Computed values

Crystal, System, Theory, Remark, Result
OH-terminated α-cristobalite SiO2(101) with 4.9 OH nm⁻² as single silanols, "reaction O-SiH2(OH)* + H2O → O-SiH(OH)2* + H2 (co-reactant's ligand exchange; following O-H* + SiH2(NEt2)2 → O-SiH2(NEt2)* + HNEt2 and then O-SiH2(NEt2)* + H2O → O-SiH2(OH)* + HNEt2; the grafted Si is bonded to one O of the surface), 1.63 nm² cell", rev-vdW-DF2//r²SCAN+rVV10, r2SCAN+rVV10 missed its lab check on barriers; a higher saddle may lie on the way, "energy barrier relative to the adsorbed reactants 1.42 eV; energy of the transition state with respect to the infinitely separated reactants 0.70 eV; E_a,rev (from adsorbed products) 1.93 eV"
"Ge(111), with one H on each top Ge atom", "etch step (*Ge)Ge(OH)3 + HF(g) → *GeH + GeF(OH)3(g) (HF breaking the last Ge-Ge back bond), 1.25 nm² cell", HSE06-D3(BJ)//r²SCAN+rVV10 with a ωB97M-V cluster correction, r2SCAN+rVV10 missed its lab check on barriers, activation barrier relative to the adsorbed reactants 2.20 eV; E_TS (relative to separated reactants) 1.66 eV; reverse barrier height measured from the adsorbed product state 1.80 eV